Computed values

crystal & symmetry & method & density of states within about 0.2 eV of the Fermi level [states/eV per atom] & mean Fermi velocity [10⁵ m/s] & shear modulus (Hill average) [GPa] & Young's modulus (Hill average) [GPa] & elastic constant C11 [GPa] & elastic constant C12 [GPa] \\
\hline
TiAgGa$_{2}$ & P4/mmm & DFT-PBEsol & 0.437 & 4.880 & 56.21 & 146.0 & 179.7 & 87.84 \\